Computed values

| crystal | symmetry | system | functional | remark | result |
|---|---|---|---|---|---|
| tetragonal FeCoNi(100) surface | I4mm, No. 107 | 3.7 Å film | r²SCAN | - | average DOS within approximately ±0.2 eV of the Fermi level 0.811 states/eV per atom; spin polarization ratio near the Fermi energy -62.88 %; maximum atom-resolved spin moment 3.039 μ_B |
| trigonal CrFeSb$_{2}$(10$\bar{1}$0) surface | P$\bar{3}$m1, No. 164 | 13.6 Å film | PBEsol | - | average DOS within approximately ±0.2 eV of the Fermi level 0.934 states/eV per atom; spin polarization ratio near the Fermi energy 2.01 %; maximum atom-resolved spin moment 2.887 μ_B |
| orthorhombic SrZn$_{2}$Si$_{2}$(010) surface | Imm2, No. 44 | 8.9 Å film | LDA | doubtful | average DOS within approximately ±0.2 eV of the Fermi level 0.403 states/eV per atom |
| B2 MgPd(110) surface | - | 4.5 Å film | LDA (VWN) | - | average DOS within approximately ±0.2 eV of the Fermi level 0.352 states/eV per atom |
| monoclinic CoNi$_{6}$(100) surface | C2/m, No. 12 | 14.9 Å film | PBEsol | - | average DOS within approximately ±0.2 eV of the Fermi level 1.410 states/eV per atom; spin polarization ratio near the Fermi energy -76.35 %; maximum atom-resolved spin moment 1.723 μ_B |
| fcc copper | - | - | PBEsol | - | average DOS within approximately ±0.2 eV of the Fermi level 0.298 states/eV per atom; avg. Fermi velocity v$_{F}$ 10.95 10⁵ m/s |
| monoclinic ZrSnS$_{2}$Se$_{2}$ | Pm, No. 6 | ultrathin sheet, 1 layer | r²SCAN | - | average DOS within approximately ±0.2 eV of the Fermi level 0.141 states/eV per atom |
| NiFe | - | thin (110)-oriented layer, about 10 Å thick, with Ru for the outermost Fe | WC | - | average DOS within approximately ±0.2 eV of the Fermi level 1.133 states/eV per atom; spin polarization ratio near the Fermi energy 4.33 %; maximum atom-resolved spin moment 2.573 μ_B |
| cementite (iron carbide) | - | (100)-oriented surface, 12.5 Å film | PBE | - | average DOS within approximately ±0.2 eV of the Fermi level 0.834 states/eV per atom; spin polarization ratio near the Fermi energy -30.23 %; maximum atom-resolved spin moment 2.557 μ_B |
| tetragonal gold(001) surface | I4/mmm, No. 139 | 10.1 Å film | LDA | doubtful | average DOS within approximately ±0.2 eV of the Fermi level 0.263 states/eV per atom |
| rhombohedral HfZr(10$\bar{1}$0) surface | R$\bar{3}$m, No. 166 | 4.5 Å film | PBEsol | - | average DOS within approximately ±0.2 eV of the Fermi level 1.690 states/eV per atom |
| zinc blende gallium bismuthide(110) surface | - | 11.2 Å film | vdW-DF-cx | doubtful | average DOS within approximately ±0.2 eV of the Fermi level 0.049 states/eV per atom |